Computed values

Task: estimate the PBEsol ΔSCF on r2SCAN+rVV10 geometries result for a surface Pd atom (bonded to 9 Pd, and to O of the adsorbate; 0.1 Å above the adsorbate-free surface's top heavy atom; one of 3 alike) beside intact adsorbed RuO4 on bare Pd(111) (coverage 0.95 per nm²) (remark: its lab check passed, but had no case like this).
Answer: BE(Pd 3d5/2) relative to the Fermi edge with single-line experimental calibration 335.34 eV and E<sub>B</sub>(Pd 3d5/2) − E<sub>B</sub>(substrate Pd 3d5/2) 0.25 eV